Computed values

crystal & space group & theory & Ce-site μ$_{spin}$ magnitude (incl. SOC) [μB] \\
\hline
CeYO2I2 & P4mm & r2SCAN+rVV10 & 0.92 \\